Calculations on Pb₂SrBaO₆ (P4/mmm) with GGA-PBE (remark: doubtful) yield a density of electronic states g(E) within roughly 0.2 eV on either side of the Fermi level of 0.122 states/eV per atom. With PBEsol0, we obtain for Al₄ScYN₆ (Cm) (fixed YScGa₄N₆ cell) a calculated band-gap energy of 4.5 eV.